Computed values

r2SCAN meta-GGA gives the (001) surface of Ti5N4 [I4/m] a work function Φ of 2.92 eV. r2SCAN meta-GGA predicts that Dy2Rh2In [Immm] has an atomic volume of 21.0 Å³/atom. r2SCAN+U gives orthorhombic Mo11W12MnO48 [No. 65] a formation energy of -2.11 eV atom⁻¹. r2SCAN meta-GGA predicts that orthorhombic PrGeSi [No. 74] has a particle elongation (Gibbs–Wulff construction) of 1.08, a flatness of the minimum-surface-energy crystal shape of 1.29, a surface area fraction of the dominant form on the equilibrium crystal shape of 33 %, a weighted surface energy of the Wulff shape of 0.64 J m-2, an energy of formation of a 5 nm nanocrystal of -0.531 eV atom⁻¹ and a particle sphericity from the Wulff construction of 0.92.